reaction dmpd* → CH3C(CH2)CHC(CH2)CH2* + H* on Ru(10-15), dmpd: 2,4-dimethylpentadienyl | rev-vdW-DF2 (remark: this method missed its lab check) | energy barrier for the surface reaction from the adsorbed initial state: 0.77 eV
CH3N* -> CH2N* + H* on RhSi(011) with the MnP structure, Si-terminated, in the b < a < c setting | optB88-vdW//rev-vdW-DF2 (remark: the same calculation in rev-vdW-DF2 missed its lab check) | energy barrier for the surface reaction from the adsorbed initial state: 0.43 eV